amorphous multicomponent oxide with In, Ga and Zn cations in a mole ratio of 5:1:3, In atom (bonded to 6 O; 3.95 Å from the defect) at an O vacancy (charge 0; the missing O was bonded to 3 In and 1 Zn; nearest metals Zn at 1.6 Å, In at 2.0 Å, In at 2.2 Å, In at 2.4 Å and In at 3.6 Å) / HSE06 on r2SCAN geometries (remark: such values missed their lab check, which had only other elements; a learned potential made the glass; it may ionize in a larger cell) / ¹¹⁵In quadrupolar coupling constant C_Q 209 MHz
amorphous In-Ga-O with In:Ga = 3:1, In atom (bonded to 5 O and 1 H; to 6 O without the defect; 2.17 Å from the defect) at an O vacancy holding one H (charge +1; as H on metal; the missing O was bonded to 3 In; nearest metals In at 2.0 Å, In at 2.1 Å, In at 2.2 Å, In at 3.7 Å and In at 3.7 Å) / r²SCAN (remark: such values missed their lab check, which had only other elements; a learned potential made the glass) / ¹¹⁵In quadrupolar coupling constant C_Q -152 MHz / η (EFG) 0.72